First-principles data

As2 Hg1 O6 (space group P3̄1m), neutral O vacancy defect (VO), oxygen chemical potential at its upper limit by r2SCAN meta-GGA -> E_form 3.50 eV
Ag3 Ca4 Zn1 (space group Pmm2), neutral Zn vacancy defect (VZn), zinc chemical potential at its upper limit by r²SCAN+rVV10 -> E_form 0.70 eV
Ni1 O4 V1 (space group C2/m), neutral O vacancy defect (Va_O), oxygen chemical potential at its upper limit by r²SCAN+U -> E_form 0.05 eV
C1 N5 Zr6 (space group C2/m), neutral N vacancy defect (VN), nitrogen chemical potential at its upper limit by r2SCAN meta-GGA -> E_form 3.49 eV
In1 Sc1 Se2 (space group R3̄m), neutral Se vacancy defect (VSe), selenium chemical potential at its upper limit by r²SCAN+rVV10 -> E_form 3.47 eV
Na2 Pd1 Se2 (space group Cmc2₁), neutral Se vacancy defect (VSe), selenium chemical potential at its upper limit by r2SCAN meta-GGA -> E_form 2.52 eV
antiferrodistortive strontium titanium trioxide, neutral Ti vacancy defect (VTi), titanium chemical potential at its upper limit by r2SCAN meta-GGA -> E_form 14.23 eV
Mg1 Te2 Zn1 (space group P4̄m2), neutral Zn vacancy defect (VZn), zinc chemical potential at its upper limit by r2SCAN meta-GGA -> E_form 3.18 eV
Ga2 Gd1 O6 Y1 (space group Pmc2₁), neutral Y vacancy defect (VY), yttrium chemical potential at its upper limit by r2SCAN meta-GGA -> E_form 13.74 eV
ZrTiInN (space group P-3m1), neutral Zr vacancy, Zr-rich by r2SCAN meta-GGA -> E_form 2.83 eV
BaPd2Zn2 (space group I4/mmm), neutral Zn vacancy, Zn-rich by r2SCAN meta-GGA -> E_form 1.14 eV
Ga1 S3 Te2 Y6 (space group C2/m), neutral Ga vacancy defect (VGa), gallium chemical potential at its upper limit by r²SCAN+rVV10 -> E_form 2.29 eV
triclinic disilver dimolybdate, neutral O vacancy defect (VO), oxygen chemical potential at its upper limit by r2SCAN meta-GGA -> E_form 3.51 eV
Hf1 K4 O4 (space group P1̄), neutral O vacancy defect (VO), oxygen chemical potential at its upper limit by r2SCAN meta-GGA -> E_form 5.72 eV
alpha-dimagnesium silicate, neutral O vacancy defect (VO), oxygen chemical potential at its upper limit by r²SCANh -> E_form 6.49 eV
Mn3 Ni2 O8 (space group R3̄m), neutral Ni vacancy defect (VNi), nickel chemical potential at its upper limit by r²SCAN+U -> E_form 4.63 eV